crystal & symmetry & theory & result \\
\hline
Ni4CuSb & C2/m & r2SCAN & imaginary part of the interband dielectric function at 3 eV 9.8; imaginary part of the interband dielectric function at 5 eV 8.1 \\
Sr4P3 & I-43d & r2SCAN+rVV10 & imaginary part of the interband dielectric function at 3 eV 9.8; imaginary part of the interband dielectric function at 5 eV 7.5 \\
CaRhSi & P2_1/c & r2SCAN & imaginary part of the interband dielectric function at 0.5 eV 50; imaginary part of the interband dielectric function at 0.75 eV 40; imaginary part of the interband dielectric function at 1 eV 36; imaginary part of the interband dielectric function at 1.25 eV 23; imaginary part of the interband dielectric function at 1.5 eV 18; imaginary part of the interband dielectric function at 2 eV 15 \\
Mg2Co & I4/mcm & r2SCAN & imaginary part of the interband dielectric function at 3 eV 17; imaginary part of the interband dielectric function at 5 eV 3.5 \\
HoCuP2 & P4/nmm & r2SCAN & imaginary part of the interband dielectric function at 3 eV 11; imaginary part of the interband dielectric function at 5 eV 8.8 \\
YZrNi2P2 & P63/mmc & r2SCAN & imaginary part of the interband dielectric function at 3 eV 11; imaginary part of the interband dielectric function at 5 eV 10 \\
Pd9AuTe2 & P4/mmm & r2SCAN & imaginary part of the interband dielectric function at 0.5 eV 62; imaginary part of the interband dielectric function at 0.75 eV 62; imaginary part of the interband dielectric function at 1 eV 60; imaginary part of the interband dielectric function at 1.25 eV 52; imaginary part of the interband dielectric function at 1.5 eV 37; imaginary part of the interband dielectric function at 2 eV 26 \\
Y3Ag4Ge4 & Immm & r2SCAN & imaginary part of the interband dielectric function at 0.5 eV 36; imaginary part of the interband dielectric function at 0.75 eV 20; imaginary part of the interband dielectric function at 1 eV 14; imaginary part of the interband dielectric function at 1.25 eV 15; imaginary part of the interband dielectric function at 1.5 eV 16; imaginary part of the interband dielectric function at 2 eV 18 \\
YPt2CuAl & I-4m2 & r2SCAN & imaginary part of the interband dielectric function at 3 eV 11; imaginary part of the interband dielectric function at 5 eV 6.1 \\
Ag4Si & P-42_1c & r2SCAN & imaginary part of the interband dielectric function at 0.5 eV 64; imaginary part of the interband dielectric function at 0.75 eV 24; imaginary part of the interband dielectric function at 1 eV 15; imaginary part of the interband dielectric function at 1.25 eV 16; imaginary part of the interband dielectric function at 1.5 eV 31; imaginary part of the interband dielectric function at 2 eV 34 \\
Sr2CaPd7B2 & R-3m & r2SCAN & imaginary part of the interband dielectric function at 0.5 eV 51; imaginary part of the interband dielectric function at 0.75 eV 51; imaginary part of the interband dielectric function at 1 eV 39; imaginary part of the interband dielectric function at 1.25 eV 27; imaginary part of the interband dielectric function at 1.5 eV 19; imaginary part of the interband dielectric function at 2 eV 16 \\
Mg15Sb & P-6m2 & r2SCAN & imaginary part of the interband dielectric function at 0.5 eV 168; imaginary part of the interband dielectric function at 0.75 eV 119; imaginary part of the interband dielectric function at 1 eV 85; imaginary part of the interband dielectric function at 1.25 eV 47; imaginary part of the interband dielectric function at 1.5 eV 30; imaginary part of the interband dielectric function at 2 eV 15 \\
ordered Hf0.5Ti0.5Ni2 & F-43m & r2SCAN & imaginary part of the interband dielectric function at 3 eV 15; imaginary part of the interband dielectric function at 5 eV 6.5 \\
Ba2Pd4PtBi3 & P-4m2 & r2SCAN+rVV10 & imaginary part of the interband dielectric function at 3 eV 7.6; imaginary part of the interband dielectric function at 5 eV 6.4 \\
NbRhGa & P6_3/mmc & r2SCAN & imaginary part of the interband dielectric function at 3 eV 16; imaginary part of the interband dielectric function at 5 eV 12 \\
V6MnSi & Pm-3 & r2SCAN & imaginary part of the interband dielectric function at 3 eV 20; imaginary part of the interband dielectric function at 5 eV 11 \\
La4RuCu & C2/c & r2SCAN & imaginary part of the interband dielectric function at 3 eV 12; imaginary part of the interband dielectric function at 5 eV 7.2 \\
Ca2TaPt4Ga3 & P-4m2 & r2SCAN & imaginary part of the interband dielectric function at 3 eV 9.9; imaginary part of the interband dielectric function at 5 eV 7.3 \\
WRh2Pd & Pmmn & r2SCAN & imaginary part of the interband dielectric function at 0.5 eV 65; imaginary part of the interband dielectric function at 0.75 eV 66; imaginary part of the interband dielectric function at 1 eV 51; imaginary part of the interband dielectric function at 1.25 eV 45; imaginary part of the interband dielectric function at 1.5 eV 36; imaginary part of the interband dielectric function at 2 eV 36 \\
Sc2Ni3Ge & P6_3/mmc & r2SCAN & imaginary part of the interband dielectric function at 0.5 eV 78; imaginary part of the interband dielectric function at 0.75 eV 47; imaginary part of the interband dielectric function at 1 eV 40; imaginary part of the interband dielectric function at 1.25 eV 33; imaginary part of the interband dielectric function at 1.5 eV 27; imaginary part of the interband dielectric function at 2 eV 21 \\
Ca2Cu5Zn5 & Pmmm & r2SCAN & imaginary part of the interband dielectric function at 0.5 eV 47; imaginary part of the interband dielectric function at 0.75 eV 58; imaginary part of the interband dielectric function at 1 eV 37; imaginary part of the interband dielectric function at 1.25 eV 19; imaginary part of the interband dielectric function at 1.5 eV 11; imaginary part of the interband dielectric function at 2 eV 6.0 \\
NbNi2Se3 & P2_1/m & r2SCAN+rVV10 & imaginary part of the interband dielectric function at 3 eV 12; imaginary part of the interband dielectric function at 5 eV 5.2 \\
Mg4Rh3Ag & I4/mmm & r2SCAN & imaginary part of the interband dielectric function at 0.5 eV 37; imaginary part of the interband dielectric function at 0.75 eV 32; imaginary part of the interband dielectric function at 1 eV 31; imaginary part of the interband dielectric function at 1.25 eV 28; imaginary part of the interband dielectric function at 1.5 eV 23; imaginary part of the interband dielectric function at 2 eV 15 \\
Y6InSe3S2 & C2/m & r2SCAN & imaginary part of the interband dielectric function at 3 eV 5.2; imaginary part of the interband dielectric function at 5 eV 6.0 \\